With r2SCAN+rVV10, we obtain for a freestanding (111)-oriented film of R3-phase HfO2 (8 cation layers thick) (planes indexed in a 5.1 Å × 5.1 Å × 5.1 Å cell, no surface passivation, +/− faces refer to the polarization as cleaved) (remark: not checked against measurements) a relative energy of the parent bulk polymorph, referenced to bulk monoclinic P21/c of 189.1 meV per cation. With scalar-relativistic ωB97M-V, we obtain for the isolated neutral O–Rb diatomic system (most stable electronic state found, E = 0 for the dissociated atoms) (remark: not checked against measurements) a pair interaction energy at an interatomic distance of 0.45 Å of 849.0 eV, a pair interaction energy at an interatomic distance of 0.5 Å of 631.4 eV, a pair interaction energy at an interatomic distance of 0.6 Å of 369.0 eV, a pair interaction energy at an interatomic distance of 0.7 Å of 219.6 eV, a pair interaction energy at an interatomic distance of 0.8 Å of 128.8 eV and a pair interaction energy at an interatomic distance of 0.9 Å of 75.12 eV.